DFT results

We ran PBE+U on La2Ti2O7 [Cmc21] (-2.25% biaxial strain in the (001) plane) and found that its average electron effective mass is 3.44 m0.
We ran PBE+D3(BJ) on hexagonal SiO2 (silicon(IV) oxide) [P6_222, #180] and found that its average electron effective mass is 1.39 m0. As measured, SiO2 (amorphous) has an electron mass of 0.5 m_e (film, tunnelling effective mass, thermally grown thin oxide, Fowler-Nordheim tunnelling).
When GeSn2N4 [Pm] is calculated with DFT (PBEsol), the average electron effective mass is 0.14 m0.
We ran DFT (PBEsol) on orthorhombic ordered Zr0.25Hf0.75O2 [Immm, #71] and found that its average electron effective mass is 0.82 m0.
When monoclinic Na6SnWO8 [P2, #3] (+1.2% (001) biaxial strain) is calculated with DFT (PBEsol) (remark: doubtful), the average electron effective mass is 0.83 m0.
We ran DFT (PBE) on trigonal H2Sb2ZrO6 [P-3m1, #164] and found that its average electron effective mass is 0.61 m0.
We ran r2SCAN meta-GGA on scheelite-type silver pertechnetate (uniaxial strain ∥ [001]: +3%, transverse dimensions constant) and found that its average electron effective mass is 1.37 m0.
We ran DFT (PBE) on rhombohedral RbLaS2 [R-3m, #166] (under uniaxial strain of -1.6% in the [0001] direction) and found that its average electron effective mass is 0.65 m0.
We ran DFT (PBEsol) on Cs2CuScCl6 [P-3m1] and found that its average electron effective mass is 1.51 m0.
We ran r2SCAN meta-GGA on beta-trisilicon tetranitride (+2% (10-10) biaxial strain) and found that its average electron effective mass is 0.50 m0. When Si3N4 (amorphous) is measured, the electron mass is 0.5 m_e (film, approximate value).
We ran DFT (PBEsol) on rhombohedral GaAl6N7 [R3m, #160] (under an applied pressure of 5 GPa) and found that its average electron effective mass is 0.38 m0.
When H12CuSnN2O6 [P-1] (+1.5% biaxial strain in the (100) plane) is calculated with rev-vdW-DF2 (remark: doubtful), the average electron effective mass is 3.38 m0.
When KBiZrTiO6 [Cm] is calculated with DFT (PBE) (remark: doubtful), the average electron effective mass is 2.02 m0.
We ran DFT-LDA on trigonal YLuGaN3 [P3m1, #156] and found that its average electron effective mass is 0.31 m0.
We ran DFT (PBE) on LiBiI4 [Imma] and found that its average electron effective mass is 0.40 m0.
We ran DFT (PBEsol) on monoclinic TiSiO4 (titanium orthosilicate) [P2, #3] (-1.5% (100) biaxial strain) (remark: doubtful) and found that its average electron effective mass is 6.29 m0.